trigonal LaAu2AgAl2 (space group P-3m1), V_Ag⁰, relative to the pure elements, supercell of 24 atoms by HSE06 (remark: doubtful: it includes the strain energy of another functional's geometry) => formation energy 0.92 eV
orthorhombic TaW3S4Se4 (space group Pmm2), V_Se⁰ (next to 3 W), 24 atoms per supercell by r²SCAN+D3(BJ) => density of states within about 0.4 eV of the Fermi level 0.317 states/eV per atom